Calculated properties

Compound & System & Method & Remark & Result \\
\hline
clean (110) facet of W & (cyclopentadienyl)tris(dimethylamido)hafnium adsorbed on a full inhibitor layer of diethyl sulfide (bound by Et2S → C2H5S* + C2H5*; 2.7 per nm²), 1.48 nm² of surface per supercell & rev-vdW-DF2//r2SCAN+rVV10 & not checked against measurements & energy of molecular adsorption, with negative values meaning bound -0.64 eV \\
beta-Si$_{3}$N$_{4}$ & vacancy–vacancy defect pair (v$_{N}$–v$_{Si}$), charge 0, spin 1/2, on the N site with 3 Si at a mean 1.73 Å, about Cs symmetry, nucleus: Si with 4 N at 1.73 to 1.74 Å, 4.04 Å from the atom with the most spin, mean of 2 alike & DFT-HSE06 & - & integrated spin magnetization in the atom's Voronoi volume 0.003 electrons; l = 1 component of the spin population in the atom's PAW sphere 0.001 electrons; d-projected spin magnetization within the atom's PAW sphere 0.001 electrons \\